Computed values

According to r2SCAN+rVV10, the reaction Si-O + HCl → Si-Cl + H-O of one molecule with one Si-O bond in BSG (Si₃₀B₈O₇₂, B:Si = 4:15) (at the bond with the most stable TS found) (remark: barely checked against measurements; the glass is a bond-switching model; probably about 0.2 eV too low, to judge by coupled cluster on molecules) has an activation barrier ΔE‡ referenced to the molecule's most stable precursor state at the bond of 1.09 eV.

At the HSE06-D3(BJ)//r2SCAN+rVV10 with a CCSD(T) cluster correction level, the etch step (*N)2(*NH)SiF + HF(g) + HF(g) → (*N)(*NH)SiF2 + *NH + HF(g) (HF breaking the Si-N back bond (to *N), with a second HF as the proton's relay) on β-phase Si₃N₄ (0001) surface functionalized with OH at 6.0 groups/nm² and NH at 6.0 groups/nm² (computational cell spanning 1.50 nm² in the surface plane) (remark: r2SCAN+rVV10 missed its lab check on barriers; the surface is metastable, as it has a lower form) shows an Ea (from the adsorbed state) of 1.42 eV.

At the RPBE//r2SCAN+rVV10 level, the etch step (*Si)(*SiH)2Si(CH3) + HF(g) → (*Si)(*SiH)SiF(CH3) + *SiH2 (HF breaking the Si-Si chain bond) on H/Si(110) at a coverage of one H on every top-layer Si atom (computational cell spanning 1.25 nm² in the surface plane) (remark: r2SCAN+rVV10 missed its lab check on barriers) shows an Ea (from the adsorbed state) of 2.17 eV, a ΔETS vs. isolated reactants of 2.15 eV and a reverse barrier height of 1.35 eV.

At the RPBE//r2SCAN+rVV10 level, the reaction O-Zr(MeCp)2(OMe)* + O3 → O-Zr(MeCp)(OMe)(MeCpO3)* (oxidant's insertion; following O-H* + Zr(MeCp)2Me(OMe) → O-Zr(MeCp)2(OMe)* + CH4; the grafted Zr is bonded to one O of the surface) on α-cristobalite SiO2(101) with 4.9 single silanols per nm² (1.63 nm² cell) (remark: not checked against measurements; one determinant describes ozone poorly) shows an Ea,fwd, largest local-minimum-to-saddle rise of 0.24 eV, an energy of the transition state above the separated reactants of 0.04 eV, an Ea,rev (largest minimum-to-saddle rise) of 0.39 eV and an energetic span of the reaction path (largest rise from any state to a later one) of 0.24 eV.

At the rev-vdW-DF2 on r2SCAN+rVV10 geometries level, the reaction Se-Se + H2O → Se-OH + H-Se of one molecule with one Se-Se bond in amorphous As2Se3 (at the bond with the lowest transition state found) (remark: barely checked against measurements; a learned potential made the glass; probably about 0.2 eV too low, to judge by coupled cluster on molecules) shows an activation barrier ΔE‡ referenced to the molecule's most stable precursor state at the bond of 1.33 eV.

According to rev-vdW-DF2//r2SCAN+rVV10, the etch step *GaCl + HCl(g) → *GaCl-Cl + H (on 1 N), where Cl is shared with Ga and Ga (HCl splitting its H-Cl bond) on GaN(0001) with Cl:Ga(top) = 3:4 (initial bond lengths at one Ga site: Ga–N 1.94, 1.95, 1.97 Å, Ga–Cl 2.17 Å, cell area 1.05 nm²) (remark: not checked against measurements; a higher saddle may lie on the way; a lower path may exist; the polar slab has an unscreened field; the saddle covers only a later part of the step) has an Ea from the adsorbed state of 2.13 eV, a ΔETS (relative to the separated reactants) of 1.95 eV and an effective barrier, defined as the largest rise from any state to a later state of 2.13 eV.

According to HSE06-D3(BJ)//r2SCAN+rVV10, the reaction O-H* + SiH3(NiPr2) → O-SiH3* + HNiPr2 (first ligand exchange) on hydroxylated α-Al₂O₃ (0001) with terminal and bridging OH densities of 5.1 and 5.1 nm⁻² respectively (cell cross-section 1.37 nm² parallel to the surface) (remark: r2SCAN+rVV10 missed its lab check on barriers) has an Ea from the adsorbed state of 0.77 eV, an energy of the transition state above the separated reactants of -0.02 eV, a reverse barrier from the adsorbed products of 1.47 eV and a max(Ej − Ei) over all states i and later states j of the reaction path, including the desorbed state of 0.77 eV.

At the HSE06-D3(BJ)//r2SCAN+rVV10 level, the reaction Br* + H* → HBr(g) (recombinative desorption) at an adatom and the nearest rest atom (Ge-Br and Ge-H) on otherwise clean Ge(111)-2×2 with adatoms (1.66 nm² cell) (remark: r2SCAN+rVV10 missed its lab check on barriers; no saddle was found) shows an activation barrier of 1.71 eV.

At the r2SCAN+rVV10 level, the reaction Si-O + NH3 → Si-NH2 + H-O of one molecule with one Si-O bond in amorphous SiOₓ with x = 1.5 (modelled as Si44O66) (at one 1.61 Å bond picked as typical, with the attacked Si bonded to 4 O, and the leaving O to 2 Si at an angle of 165° to the bond) (remark: barely checked against measurements; the glass is a bond-switching model; other bonds change too; probably about 0.2 eV too low, to judge by coupled cluster on molecules; includes the molecule's move from another atom, where it may react more easily) shows an activation barrier ΔE‡ referenced to the molecule's most stable precursor state at the bond of 2.59 eV.

According to r2SCAN+rVV10, the reaction O-H* + Zr(OMe)4 → O-Zr(OMe)3* + MeOH (first ligand exchange) on hydroxylated monoclinic ZrO2(-111), with 4.5 bridging OH per nm² (1.33 nm² cell) (remark: this method missed its lab check on barriers) has an activation energy Ea measured from the adsorbed state of 0.71 eV, a ΔETS (vs. separated reactants) of -3.39 eV, a reverse barrier from the adsorbed products of 0.10 eV and an overall barrier Eb (biggest climb from any state to a downstream state, up to and including desorption) of 1.28 eV.

According to HSE06-D3(BJ)//r2SCAN+rVV10, the reaction SiHCl* → SiH* + Cl* (decomposition of an adsorbed fragment; the group's Cl moves to a surface Si atom that is two bonds from its site) bridging the two atoms of one dimer (Si and Si) on otherwise clean pseudomorphic Si₀.₅Ge₀.₅(001)-2×1 on Si (−2.0% in-plane strain) (cell cross-section 2.36 nm² parallel to the surface) (remark: r2SCAN+rVV10 missed its lab check on barriers; may be too high, as neighbouring dimers tilt alike at a saddle; one random arrangement of the alloy) has an activation barrier of 0.76 eV and an activation energy of the reverse reaction of 0.66 eV.

At the HSE06-D3(BJ)//r2SCAN+rVV10 level, the etch step CH3F(g) → CH3 (on 1 O) + F (on 1 Hf), with the surface's O-Hf formed, and Hf-O parted (CH3F breaking its C-F bond) on clean surface of amorphous HfO₂ (simulation cell with a 1.19 nm² cross-section parallel to the surface) (remark: not checked against measurements; one patch of a glass that a learned potential made) shows an Ea from the adsorbed state of 1.25 eV, a ΔETS (relative to the separated reactants) of 0.30 eV and an activation energy of the reverse reaction of 2.20 eV.

At the RPBE//r2SCAN+rVV10 level, the ligand transfer Cl* + Sn(acac)2 → acac* + SnCl(acac), which hands acac to a top Zn atom (originally bonded to 4 Cl) on δ-ZnCl2(100) (1.82 nm² cell) (remark: r2SCAN+rVV10 missed its lab check on barriers; a lower path may exist; no saddle was found) shows an Ea from the adsorbed state of 1.37 eV.

At the rev-vdW-DF2//r2SCAN+rVV10 level, the reaction F* + SiMe3* → SiMe3F (ligand's removal by a reducing agent's fragment; following SiMe3F → SiMe3* + F*; the grafted Si is bonded to three W of the surface) on uncovered W(110) surface (cell cross-section 1.13 nm² parallel to the surface) (remark: not checked against measurements) shows an activation barrier of 0.75 eV.

According to HSE06-D3(BJ)//r2SCAN+rVV10 with a CCSD(T) cluster correction, the reaction Si-H* + AlMe3 → Si-AlMe2* + CH4 (ligand exchange on a hydrogen-ended surface) on 4H-SiC(0001), with one H on each top Si atom (0.98 nm² cell) (remark: not checked against measurements; on the hexagonally stacked one of this polytype's two terraces) has an activation energy Ea measured from the adsorbed state of 1.86 eV, a ΔETS (vs. separated reactants) of 1.38 eV, a reverse barrier from the adsorbed products of 1.94 eV and an overall barrier Eb (biggest climb from any state to a downstream state, up to and including desorption) of 1.86 eV.

At the RPBE//r2SCAN+rVV10 level, the etch step CCl4(g) → CCl3 (on 2 Ni) + Cl (on 1 Ni), where the CCl3 is held only through its Cl, with no bond from its C to the surface (CCl4 breaking its C-Cl bond) on clean NiO(100) (simulation cell with a 1.38 nm² cross-section parallel to the surface) (remark: not checked against measurements; a spin crossing wasn't calculated; no Hubbard U) shows an Ea from the adsorbed state of 0.38 eV, a ΔETS (relative to the separated reactants) of 0.78 eV, an activation energy of the reverse reaction of 0.11 eV and an effective barrier, defined as the largest rise from any state to a later state of 0.78 eV.

At the rev-vdW-DF2//r2SCAN+rVV10 level, the etch step CH3F(g) → CH3 (near the surface, with no covalent bond to it) + F (on 2 Mo) (CH3F breaking its C-F bond) on 1L MoS₂ with a top-layer S vacancy concentration of 1/16 (computational cell spanning 1.40 nm² in the surface plane) (remark: not checked against measurements; its electronic state is in doubt) shows an Ea (from the adsorbed state) of 0.90 eV, a ΔETS vs. isolated reactants of 0.69 eV, a reverse barrier height of 0.11 eV and an overall Ea (max. rise from any state to a later state) of 0.90 eV.

At the r2SCAN+rVV10 level, the reaction WCl5 → WCl4* + Cl* (dissociative adsorption) on uncovered Nb(110) surface (cell cross-section 1.23 nm² parallel to the surface) (remark: this method missed its lab check on barriers) shows an Ea from the adsorbed state of 0.09 eV and an energy of the transition state above the separated reactants of -7.88 eV.

At the rev-vdW-DF2//r2SCAN+rVV10 level, the reaction Al(CH3)3(g) → Al(CH3)2* + CH3* (dissociative adsorption; Al(CH3)2 goes to the As atom and CH3 to the Ga atom) at two bonded surface atoms (bare Ga and bare As) on clean (111)A surface of GaAs with 2×2 reconstruction (cell cross-section 1.66 nm² parallel to the surface) (remark: r2SCAN+rVV10 missed its lab check on barriers) shows an Ea from the adsorbed state of 0.16 eV, an energy of the transition state above the separated reactants of -0.45 eV, an activation energy of the reverse reaction of 0.52 eV and an energetic span of the reaction path (largest rise from any state to a later one) of 0.16 eV.

According to rev-vdW-DF2//r2SCAN+rVV10, the reaction OH* + MeOH → OMe* + H2O (surface group's replacement) on amorphous InGaZnO₄ surface with 6.9 OH groups per square nanometer (calculated in a cell of 1.16 square nanometers) (remark: not checked against measurements; one patch of a glass that a learned potential made; the barrier may be largely the molecule's release from another site) has an activation energy Ea measured from the adsorbed state of 0.66 eV, a ΔETS (vs. separated reactants) of -0.23 eV, a reverse barrier from the adsorbed products of 0.40 eV and an overall barrier Eb (biggest climb from any state to a downstream state, up to and including desorption) of 0.96 eV.

At the rev-vdW-DF2//r2SCAN+rVV10 level, the ligand transfer F* + AlCl3 → Cl* + AlFCl2, which hands Cl to a top Ga atom (originally bonded to 5 F) on GaF3(01-12) at its fivefold site (2.01 nm² cell) (remark: r2SCAN+rVV10 missed its lab check on barriers; no saddle was found; the ligand ends on another atom) shows an Ea from the adsorbed state of 1.57 eV.

At the rev-vdW-DF2//r2SCAN+rVV10 level, the reaction W(CO)6 → W(CO)5* + CO* (dissociative adsorption) on uncovered Au(111) surface (cell cross-section 1.16 nm² parallel to the surface) (remark: r2SCAN+rVV10 missed its lab check on barriers; a barrierless path may exist) shows an Ea from the adsorbed state of 0.82 eV, an energy of the transition state above the separated reactants of 0.51 eV, an activation energy of the reverse reaction of 0.84 eV and an energetic span of the reaction path (largest rise from any state to a later one) of 0.82 eV.

According to RPBE//r2SCAN+rVV10, the reaction CCTBA → CO* + C11H10Co2O5* (dissociative adsorption) on uncovered Cu(111) surface (cell cross-section 0.88 nm² parallel to the surface) (remark: r2SCAN+rVV10 missed its lab check on barriers) has an Ea from the adsorbed state of 0.17 eV, an energy of the transition state above the separated reactants of 2.58 eV, an activation energy of the reverse reaction of 1.46 eV and an energetic span of the reaction path (largest rise from any state to a later one) of 2.58 eV.

At the r2SCAN+rVV10 level, the reaction Sb(CH3)3(g) → Sb(CH3)2* + CH3* (dissociative adsorption) at two atoms of one trimer (bare As and bare As) on clean InAs(111)B-(2×2) surface (cell cross-section 1.92 nm² parallel to the surface) (remark: this method missed its lab check on barriers) shows an Ea from the adsorbed state of 2.43 eV, an energy of the transition state above the separated reactants of 1.85 eV and an energetic span of the reaction path (largest rise from any state to a later one) of 2.43 eV.

At the ωB97M-V//r2SCAN+rVV10 level, the etch step *InBr + Br2(g) → *InBr-Br + Br (on 1 P), where Br is shared with In (Br2 splitting its Br-Br bond; once the site has reacted with 1 Br2) on bare InP(110) (1.47 nm² cell) (remark: not checked against measurements; a higher saddle may lie on the way; a lower path may exist; the saddle covers only a later part of the step) shows an activation energy from the initial state of 0.60 eV and a ΔETS (relative to the separated reactants) of -1.78 eV.

At the HSE06-D3(BJ)//r2SCAN+rVV10 level, the reaction OH* + H* → H2O(g) (recombinative desorption) at two neighbouring top atoms (In-OH and In-H) on H/InN(0001), with the reaction site excluded from the H coverage (3/4 ML H, 1.30 nm² supercell) (remark: r2SCAN+rVV10 missed its lab check on barriers; the surface rearranged as it relaxed) shows an activation barrier of 1.30 eV and a max(Ej − Ei) over all states i and later states j of the reaction path, including the desorbed state of 1.37 eV.

According to rev-vdW-DF2//r2SCAN+rVV10, the reaction B(C2H5)3(g) → B(C2H5)2* + C2H5* (dissociative adsorption; B(C2H5)2 goes to the N atom and C2H5 to the Al atom) at two bonded surface atoms (bare Al and bare N) on clean AlN(10-10) surface (calculated in a cell of 1.23 square nanometers) (remark: r2SCAN+rVV10 missed its lab check on barriers) has an activation energy Ea measured from the adsorbed state of 0.01 eV, a ΔETS (vs. separated reactants) of -1.91 eV and an activation barrier for the reverse reaction of 0.36 eV.

At the RPBE//r2SCAN+rVV10 level, the etch step CF4(g) → CF3 (on 3 Ta) + F (on 3 Ta) (CF4 breaking its C-F bond) on Ta-terminated θ-TaN(0001) surface, free of adsorbates (simulation cell with a 0.89 nm² cross-section parallel to the surface) (remark: not checked against measurements; a structure isn't fully relaxed; its electronic state is in doubt; the surface is metastable, as it has a lower form) shows an Ea from the adsorbed state of 1.35 eV, a ΔETS (relative to the separated reactants) of 1.47 eV, an activation energy of the reverse reaction of 3.22 eV and an effective barrier, defined as the largest rise from any state to a later state of 1.47 eV.

According to ωB97M-V//r2SCAN+rVV10, the ligand transfer F* + Si(CH3)3(NMe2) → NMe2* + SiF(CH3)3, which hands NMe2 to the added Al atom (originally bonded to 5 F) on α-AlF₃(01-12) + 1 AlF₃ (simulation cell with a 1.92 nm² cross-section parallel to the surface) (remark: r2SCAN+rVV10 missed its lab check on barriers) has an Ea from the adsorbed state of 1.38 eV, a ΔETS (relative to the separated reactants) of -0.12 eV and a reverse barrier (from the adsorbed state) of 0.89 eV.

According to RPBE//r2SCAN+rVV10, the reaction H(g) + CH3* → CH2* + H2(g) (abstraction by a radical) at a surface C atom on (110) surface of diamond covered with hydrogen except at the reaction site (H on an adjacent C, 1.07 nm² surface cell) (remark: r2SCAN+rVV10 missed its lab check on barriers) has an Ea from the adsorbed state of 0.06 eV, an energy of the transition state above the separated reactants of 0.10 eV, a reverse barrier from the adsorbed products of 0.70 eV and a max(Ej − Ei) over all states i and later states j of the reaction path, including the desorbed state of 0.10 eV.

According to rev-vdW-DF2//r2SCAN+rVV10, the reaction GeH4(g) + Cl* → GeH3* + HCl(g) (exchange with a surface group; the two bonds swap partners) at a surface Sn atom next to Ge on Ge(001)-2x1:Cl (cell cross-section 2.56 nm² parallel to the surface) (remark: not checked against measurements) has an Ea from the adsorbed state of 1.33 eV, an energy of the transition state above the separated reactants of 1.20 eV, a reverse barrier from the adsorbed products of 1.26 eV and a max(Ej − Ei) over all states i and later states j of the reaction path, including the desorbed state of 1.33 eV.

According to r2SCAN+rVV10, the reaction Se-Se + HBr → Se-Br + H-Se of one molecule with one Se-Se bond in non-crystalline GeSe₂ (representative site, Se–Se bond 2.35 Å, attacked Se bound to 1 Se and 1 Ge, leaving Se bound to 1 Se and 1 Ge at 91° to the bond) (remark: barely checked against measurements; a learned potential made the glass; probably about 0.2 eV too low, to judge by coupled cluster on molecules) has an activation barrier ΔE‡ referenced to the molecule's most stable precursor state at the bond of 1.28 eV.